Formula  Space group  Functional  Result
monoclinic BaHfCl6 (barium hafnium chloride)  No. 15  r2SCAN+rVV10  average net Bader charge per Ba atom 1.63 e; average net Bader charge per Hf atom 2.49 e; average net Bader charge per Cl atom -0.69 e
Mg5Rh2  Ibam  r²SCAN  average net Bader charge per Mg atom 1.48 e; average net Bader charge per Rh atom -3.69 e
cubic AgBi5Te8 (silver bismuth telluride)  No. 216  r2SCAN+rVV10  average net Bader charge per Ag atom 0.22 e; average net Bader charge per Bi atom 0.83 e; average net Bader charge per Te atom -0.55 e
triclinic NiMn3Cr2(PO4)6  No. 1  r2SCAN+U  average net Bader charge per Ni atom 1.47 e; average net Bader charge per Mn atom 2.01 e; average net Bader charge per Cr atom 2.00 e; average net Bader charge per P atom 3.89 e; average net Bader charge per O atom -1.45 e
tetragonal intermetallic Sr2MgAl  No. 123  r²SCAN  average net Bader charge per Sr atom 1.20 e; average net Bader charge per Mg atom -0.85 e; average net Bader charge per Al atom -1.55 e
monoclinic RaCmCl5  No. 15  r2SCAN+rVV10  average net Bader charge per Ra atom 1.67 e; average Bader charge of Cm 2.08 e; average net Bader charge per Cl atom -0.75 e
tetragonal intermetallic Mg3MoPd12  No. 123  r²SCAN  average net Bader charge per Mg atom 1.61 e; average net Bader charge per Mo atom 1.09 e; average net Bader charge per Pd atom -0.49 e
orthorhombic intermetallic Ba4PdAu3  No. 25  r²SCAN  average net Bader charge per Ba atom 1.20 e; average net Bader charge per Pd atom -1.19 e; average net Bader charge per Au atom -1.20 e
monoclinic Rb2UO2I4  No. 12  r2SCAN+rVV10  average net Bader charge per Rb atom 0.85 e; average net Bader charge per U atom 2.63 e; average net Bader charge per O atom -0.93 e; average net Bader charge per I atom -0.62 e
hexagonal Ti3SnB (titanium tin boride)  No. 194  r²SCAN  average net Bader charge per Ti atom 1.13 e; average net Bader charge per Sn atom -1.57 e; average net Bader charge per B atom -1.84 e
tetragonal intermetallic Y4RuIr3  No. 123  r²SCAN  average net Bader charge per Y atom 1.65 e; average net Bader charge per Ru atom -1.49 e; average net Bader charge per Ir atom -1.70 e
tetragonal intermetallic Rh3AuGa2  No. 123  r²SCAN  average net Bader charge per Rh atom -0.41 e; average net Bader charge per Au atom -0.20 e; average net Bader charge per Ga atom 0.71 e
monoclinic Ca2MnPtO6 (calcium manganese platinum oxide)  No. 12  r2SCAN+U  average net Bader charge per Ca atom 1.61 e; average net Bader charge per Mn atom 2.00 e; average net Bader charge per Pt atom 1.63 e; average net Bader charge per O atom -1.14 e
monoclinic ZnMnCr2F8 (zinc manganese chromium fluoride)  No. 12  r2SCAN+U  average net Bader charge per Zn atom 1.53 e; average net Bader charge per Mn atom 1.66 e; average net Bader charge per Cr atom 1.61 e; average net Bader charge per F atom -0.80 e
monoclinic Cs3ScPo3  No. 12  r2SCAN+rVV10  average net Bader charge per Cs atom 0.75 e; average net Bader charge per Sc atom 1.59 e; average net Bader charge per Po atom -1.28 e
monoclinic K2TlInI4 (potassium thallium indium iodide)  No. 10  r2SCAN+rVV10  average net Bader charge per K atom 0.82 e; average net Bader charge per Tl atom 0.60 e; average net Bader charge per In atom 0.64 e; average net Bader charge per I atom -0.72 e
orthorhombic intermetallic RhInGa  No. 62  r²SCAN  average net Bader charge per Rh atom -0.92 e; average net Bader charge per In atom 0.56 e; average net Bader charge per Ga atom 0.35 e
cubic intermetallic RhAl7  No. 225  r²SCAN  average net Bader charge per Rh atom -2.26 e; average net Bader charge per Al atom 0.32 e
tetragonal Pd5SiSb  No. 123  r²SCAN  average net Bader charge per Pd atom -0.30 e; average net Bader charge per Si atom 0.97 e; average net Bader charge per Sb atom 0.55 e
C14H9BrN2O2  P21  r2SCAN+rVV10  average net Bader charge per C atom 0.19 e; average net Bader charge per H atom 0.14 e; average net Bader charge per O atom -1.00 e; average net Bader charge per N atom -0.93 e; average net Bader charge per Br atom -0.07 e
rhombohedral intermetallic Sc2MoAl3  No. 166  r²SCAN  average net Bader charge per Sc atom 1.44 e; average net Bader charge per Mo atom -2.49 e; average net Bader charge per Al atom -0.13 e
hexagonal intermetallic CaAg6Ga4  No. 187  r²SCAN  average net Bader charge per Ca atom 1.44 e; average net Bader charge per Ag atom -0.31 e; average net Bader charge per Ga atom 0.11 e
orthorhombic intermetallic Sr2AgAu  No. 38  r²SCAN  average net Bader charge per Sr atom 1.32 e; average net Bader charge per Ag atom -1.14 e; average net Bader charge per Au atom -1.50 e
cubic Y12Fe6Ge (yttrium iron germanide)  No. 204  r²SCAN  average net Bader charge per Y atom 1.17 e; average net Bader charge per Fe atom -1.81 e; average net Bader charge per Ge atom -2.36 e